AlAs(110)/Cs2PtC2(10-10) heterointerface; r2SCAN+rVV10 with HSE06 band edges; valence band lineup (AlAs measured from Cs2PtC2) -1.33 eV; conduction band lineup (AlAs measured from Cs2PtC2) -0.864 eV
tetragonal ZrO2(100)/V2MoO8(010) heterointerface; r2SCAN+rVV10 with HSE06 band edges; valence band lineup (ZrO2 measured from V2MoO8) -0.419 eV; conduction band lineup (ZrO2 measured from V2MoO8) 3.33 eV